HSE06+D3(BJ)-ATM gives NBT (NaBiTi$_{2}$O$_{6}$) [C2/m, no. 12] a calculated largest gap near E$_{F}$ of 4.144 eV and a calculated occupied-unoccupied gap of 4.144 eV. As measured, Na0.5Bi0.5TiO3 (alloy, R3c) has an optical gap of 3.03 eV (ceramic, direct-gap Tauc plot, UV-visible Tauc plot).